Simulation summary

DFT (PBEsol) predicts that monoclinic silver zinc gallium oxide (AgZn$_{2}$GaO$_{4}$) (#10) (+1.2% [001] uniaxial strain) has an electron effective mass m* of 0.40 m_e. DFT (PBE) gives rhombohedral Ni-Cu-Al compound Ni$_{3}$CuAl$_{4}$ (#166) ((0001) biaxial strain, ε = -1%) a near-Fermi-level density of states (DOS, window half-width ≈ 0.2 eV) of 0.335 states/eV per atom. DFT (PBE) gives CdHgBe2S4 (P3m1) a ΔE$_{f}$ of -0.6 eV atom⁻¹. CHGNet 0.3.0 (machine-learned potential) gives monoclinic CrTi$_{3}$CN$_{3}$ (#8) (-2% [001] uniaxial strain) an average volume per atom of 9 Å^3/atom. r2SCAN meta-GGA gives InScAl2N4 (P3m1) (-1% biaxial strain in the (10-10) plane) an average volume per atom of 13 Å^3/atom. DFT (PBEsol) gives HfSiGe2 (P-4m2) (remark: without LO-TO splitting) a top zone-centre optical mode of 330 cm^-1. r2SCAN+D3(BJ) predicts that P4S5 (P21/m) (+1.8% shear strain between [100] and [010]) has a computed direct gap E$_{g}$,dir of 2.540 eV. DFT (PBE) predicts that orthorhombic Ta-Al compound Ta$_{3}$Al$_{5}$ (#47) ((001) biaxial strain, ε = +2%) has a cell parameter a of 3.954 Å, a lattice constant b of 4.159 Å, a c of 8.147 Å, a ρ$_{calc}$ of 8.401 g/cm^3, a mean distance to the closest neighbouring atom of 2.789 Å and a smallest first-neighbour distance of aluminum of 2.751 Å. DFT (PBE) predicts that trigonal PtSeTe (#156) (+2.4% strain along [11$\bar{2}$0], no Poisson relaxation) has a near-Fermi-level density of states (DOS, window half-width ≈ 0.2 eV) of 0.314 states/eV per atom, an elastic strain energy of 5.932 meV/atom and a uniaxial normal stress (compression negative) of 3.220 GPa. optB88-vdW gives trigonal GaInPAs (#156) (remark: without LO-TO splitting) a top zone-centre optical mode of 309 cm^-1. DFT-LDA predicts that orthorhombic Mn-Fe-Pd-Co compound MnFe$_{2}$Pd$_{4}$Co$_{5}$ (#25) has a near-Fermi-level density of states (DOS, window half-width ≈ 0.4 eV) of 1.093 states/eV per atom, a spin polarisation of the electronic states near the Fermi level of -30.80 % and a maximum atom-resolved spin moment of 3.570 Bohr magnetons. AM05 predicts that cubic tin silicide (SnSi$_{7}$) (#215) ((001) biaxial strain, ε = -1%) (remark: without LO-TO splitting) has a top zone-centre optical mode of 480 cm^-1. DFT (PBEsol) predicts that GeWO5 (Amm2) has a ΔE$_{f}$ of -1.8 eV atom⁻¹. DFT (PBE) predicts that trigonal Zn$_{6}$S$_{3}$Se$_{2}$Te (#156) has a ΔE$_{f}$ of -0.7 eV atom⁻¹. PET-OMat-S (machine-learned potential) gives orthorhombic GaB$_{2}$As$_{3}$ (#44) ((001) biaxial strain, ε = +0.5%) an average volume per atom of 17 Å^3/atom. Stillinger-Weber (force field) predicts that wurtzite cadmium sulfide (#186) ((0001) biaxial strain, ε = -0.8%) has an elastic strain energy of 1.388 meV/atom and an average in-plane stress (σ$_{xx}$ + σ$_{yy}$)/2 (tensile > 0) of -1.136 GPa. r2SCAN meta-GGA gives Ca2TiMoO6 (#225) (remark: doubtful: it includes the strain energy of another functional's geometry) a ΔE$_{f}$ of -3.0 eV atom⁻¹. SevenNet-l3i5 (machine-learned potential) predicts that In2Ga3P5 (R3m) has a modulus of rigidity (Hill average) of 34.67 GPa, a Hill-averaged Young's modulus of 87.34 GPa, an elastic constant C$_{11}$ of 107.5 GPa, an elastic constant C$_{12}$ of 35.21 GPa, an elastic constant C$_{13}$ of 33.44 GPa and an elastic constant C$_{33}$ of 126.9 GPa. PBE+D3 predicts that tetragonal lithium indium oxide (#141) has a lowest ω$_{opt}$(Γ) (< 0 if imaginary) of 103.4 cm^-1. DFT (PBEsol) predicts that Sr2ZrTiO6 (Amm2) (at 2 GPa) has a d$_{max}$ from Zr to its first coordination shell of 2.078 Å and a ΔV/V of -1.357 %. PBE+U predicts that InMnO3 (P63cm) has a net magnetization of 0.0 μB/atom. PET-OMat-S (machine-learned potential) predicts that monoclinic hafnium zirconium niobium nitride (Hf$_{2}$Zr$_{2}$NbN$_{5}$) (#8) has a ΔE$_{f}$ of -1.7 eV atom⁻¹. DFT (PBE) predicts that trigonal lead niobium oxide (Pb$_{4}$Nb$_{2}$O$_{9}$) (#164) (external pressure of 4 GPa) has an average volume per atom of 16 Å^3/atom. DFT (PBE) gives a nanosheet of HfSSe a computed direct gap E$_{g}$,dir of 0.791 eV.